DFT results

[r2SCAN meta-GGA] KCa7(O2)8 [P1], (100) face: surface energy = 0.4 J/m2
[r2SCAN meta-GGA] Ba2CuIrO6 [I4/m], (123) surface (remark: may be polar): surface energy = 0.9 J/m2
[r2SCAN meta-GGA] V15Mo [Pm-3m], no spin: volume = 13 Å³/atom
[r2SCAN meta-GGA] MgPt7 [Fm-3m]: bulk modulus = 242 GPa
[RPBE] LaMgNi2Sn2 [P-3m1], (0001) face: adsorption energy of N by RPBE = -1.35 eV
[r2SCAN meta-GGA] NaMg4P3 [R-3m], interstitial C: binding energy of one added C atom = -2.94 eV, volume that one added C atom takes up = 13.2 Å³, change of the cell's net moment with one C atom added = 2 μB
[r2SCAN meta-GGA] Ti5Al2CN2 [R3m]: density = 4.40 g/cm³, energy above competing phases = 3 meV/atom, cohesive energy = 6.02 eV/atom, states at Fermi level = 0.46 per eV per atom
[r2SCAN+rVV10] AlSiTe [R-3m], neutral V_Al, at the Al-rich extreme: defect formation energy = 2.0 eV
[HSE06 hybrid DFT] Ga3O3(PO4) [R3m]: calculated least direct gap = 5.39 eV, density = 4.79 g/cm³, energy above competing phases = 10 meV/atom; vs expt.: density 4.843 g/cm³ (trigonal, calculated from X-ray cell)
[r2SCAN meta-GGA] AuSi15C16 [I-43m]: energy of formation = -0.1 eV/atom
[r2SCAN+rVV10] Hg24Cd7CoSe32 [Cm]: density = 7.43 g/cm³, energy above competing phases = 28 meV/atom, cohesive energy = 2.18 eV/atom
[HSE06 with spin-orbit coupling] Pb8Zr5Ti3O24 [Pm]: excess of the least direct gap over the band gap with spin-orbit coupling in HSE06 = 0.00 eV
[r2SCAN meta-GGA] Nb4NiGa [P4/mcc], (221) face, NSP calculation: surface energy = 2.5 J/m2
[r2SCANh] ScTi15S32 [R-3m]: calculated band gap = 0.0 eV
[HSE06 hybrid DFT] Li2TcF6 [P4_2/mnm]: calculated least direct gap = 4.36 eV, calculated band gap with spin-orbit coupling = 4.31 eV
[AMSET in r2SCAN with spin-orbit coupling] ordered Ga0.5Al0.5Sb [R3m], temperature: 300, carriers: holes, doping: 19: mobility of holes at 300 K by AMSET = 676 cm²/(V s), Seebeck coefficient with 10¹⁹ holes per cm³ at 300 K by AMSET = 243 μV/K, peak power factor with holes at 300 K by AMSET = 33.9 μW/(cm K²)
[r2SCAN+U] SrNiTeO6 [P312]: energy of formation = -1.7 eV/atom
[r2SCAN+rVV10] Li3AuS2 [Ibam]: density = 4.64 g/cm³, energy above competing phases = -4 meV/atom, cohesive energy = 3.63 eV/atom
[r2SCAN meta-GGA] YGa3N4 [Cm]: shear modulus = 57 GPa, Young's modulus = 153 GPa
[derived from a search for surface states (r2SCAN)] ordered CdSiAs0.5P1.5 [C2] (remark: may differ on a face or cut of like energy): share of the crystal's semilocal gap that the face keeps = 74 %
[the study of a defect (r2SCAN+rVV10, along one configuration coordinate)] AgP15 [P-1], W_P: width of the defect's emission band at half its height, at 300 K = 0.23 eV, defect's Huang-Rhys factor = 6.3
[r2SCAN meta-GGA] K2ZnTiO4 [Pca2_1], (101) face (remark: perhaps lowered by a distortion): surface energy = 0.7 J/m2
[r2SCAN meta-GGA] Zr2Ga3 [Fdd2], (110) face: surface energy = 1.8 J/m2
[r2SCAN meta-GGA] cubic SrTiO3 [Pm-3m]: energy of formation = -3.5 eV/atom; vs expt.: formation enthalpy -1672.4 kJ/mol (298 K)